Simulation summary

Crystal, Space group, Theory, Result
Sr-Y-Au-Zn compound SrYAu2Zn2, P-3m1, PBEsol, "resistivity times mean free path, ρλ (along c) 33.02 10⁻¹⁶ Ω m²"
Mo2SiGe, P2/m, PET-OMAD-S (machine-learned potential), formation energy 0.01 eV/atom